Crystal	Space group	Case	Functional	Remark	Result
interstitial H near the interface of pseudomorphic Ge on Si(001)	-	2.7 Å into the Si from interface 1, bonded to 1 Ge + 1 Si at charge +1, bonded to 1 Si at charge -1	hybrid DFT (HSE06)	one site in one model; one charge is only metastable; its depth differs with its charge; this method missed its lab check	trap energy ET − EV for the +1/-1 transition, referenced to the Ge valence band -0.24 eV; distance of the (+1/-1) trap level below EC of Ge 0.69 eV; trap energy ET − EV for the +1/-1 transition, referenced to the Si valence band 0.72 eV; distance of the (+1/-1) trap level below EC of Si 0.41 eV
Zn/Ti co-substituted wurtzite AlN with cation-site fractions of 8.33% Zn and 8.33% Ti	-	(0001) film, in-plane biaxial strain -2%, a single quasi-random Al40Zn4Ti4N48 configuration	DFT (PBEsol)	not checked against measurements	c-axis longitudinal speed of sound under open-circuit conditions 10.17 km/s
rock salt AlN with Ca on 8.33% of the cation sites and V on 4.17% of the cation sites	-	stress-free, one quasi-random Al42Ca4V2N48 cell	r²SCAN+rVV10	-	ECN(Al) 5.8; average bond length lav of Al 2.036 Å; ECN(V) 5.1; average bond length lav of V 1.955 Å; ECN(Ca) 6.0; average bond length lav of Ca 2.224 Å
NiAl3	Pnma	-	rev-vdW-DF2	-	minimum Al-Al distance 2.738 Å; closest Al-Ni contact 2.442 Å
amorphous SiO2 with 4.1×10¹⁴ OH/cm²	-	reaction O-H* + MoCl5 → O-MoCl4* + HCl at a full inhibitor layer of phenylphosphonic acid (bound by PhPO3H2 + OH* → PC6H6O3* + H2O; 3.4 per nm²), 1.45 nm² supercell, gas pressure 10 Pa	transition-state theory on r²SCAN+rVV10	not checked against measurements; from a constrained structure, not a true saddle; one patch of a glass that a learned potential made; the slab has a lower form; with estimated vibrations	base-10 logarithm of the Arrhenius A factor for reaction from the adsorbed precursor state in s⁻¹ at 400 °C 12.2; lg(k/s⁻¹) for the reaction starting from the adsorbed state, 400 °C -18.6
amorphous Si2N2O	-	reaction Si-N + HF → Si-F + H-N of one molecule with one Si-N bond, at one 1.75 Å bond picked as typical, with the attacked Si bonded to 4 N, and the leaving N to 3 Si at angles of 109° and 121° to the bond, at the transition state	r²SCAN+rVV10	a learned potential made the glass; the attacked bond doesn't fully break	imaginary vibrational frequency with the remaining glass atoms frozen 868 1/cm; Si–N distance (attacked atom to leaving atom) 1.85 Å; r(Si_attacked–F_molecule) 2.03 Å; d(F_molecule–H_transferred) 1.11 Å; r(leaving N···transferred H) 1.41 Å
hexagonal TaN	P-6m2, #187	interstitial O (O_i) diffusion, along the slowest direction, in the (001) plane	r²SCAN + harmonic transition-state theory	not checked against measurements; a lower path may have been missed; most of the impurity would be trapped at vacancies, so a measured diffusivity would be lower	common logarithm of the diffusion constant in m² s⁻¹ at 100 °C -73.3; common logarithm of the diffusion constant in m² s⁻¹ at 400 °C -43.1; common logarithm of the diffusion constant in m² s⁻¹ at 800 °C -29.1; apparent activation energy of the diffusion coefficient at 400 °C 5.02 eV; common logarithm of the diffusion frequency factor D₀ in m²/s at 400 °C -5.6
NH2/NH-terminated amorphous Si3N4 (4.3 NH2/nm², 4.3 NH/nm²)	-	reaction N-H* + SiH(NMe2)3 → N-SiH(NMe2)2* + HNMe2 (SiH(NMe2)3 = tris(dimethylamino)silane), cell footprint 1.16 nm²	HSE06-D3(BJ)//r²SCAN+rVV10	r2SCAN+rVV10 missed its lab check on barriers; its edge-sharing tetrahedra may be unusually reactive; one patch of a glass that a learned potential made; the slab has a lower form	transition-state level, with the zero of energy at the separated reactants 0.40 eV
wurtzite-type AlN containing Hf at 18.8% of cation sites and charge-balancing cation vacancies at 6.25% of cation sites	-	stress-free, Al36Hf9N48 SQS supercell, one configuration	DFT (PBEsol)	the same calculation in r2SCAN+rVV10 missed its lab check	electronic dielectric constant in the basal plane 5.21; εzz^∞ (z ∥ c) 5.54
gas-phase dissociative electron attachment e⁻ + MgH(tBu) → Mg(tBu)⁻ + H	-	-	PBE0-D3(BJ)//ωB97X-D3(BJ)	not checked against measurements	0 K thermochemical threshold energy 1.72 eV
gaseous GeH3(OH)⁺	-	doublet, cation of: hydroxygermane	ωB97X-D3(BJ)	-	Ge Hirshfeld charge 0.63 e; lowest partial atomic charge (Hirshfeld) on a lone hydrogen attached to the central germanium 0.03 e; maximum Hirshfeld charge q of an individual terminal H on the central Ge atom 0.09 e; OH group charge (Hirshfeld) 0.20 e; Hirshfeld spin population ρ_spin(Ge) 0.12; minimum Hirshfeld spin population on a terminal H atom bonded to the central Ge 0.01
interstitial N atom beneath the θ-CuAl2(001) surface with Al termination	-	N adlayer at 5.5 at./nm² (4 at./cell), most weakly held atom buried at its energetically preferred site 2.15–4.3 Å down, rest of the layer still on the surface	rev-vdW-DF2	-	largest atomic displacement in the host lattice caused by all the cell's nitrogen atoms together 0.86 Å; total host strain energy E_strain from all N atoms in the cell 1.25 eV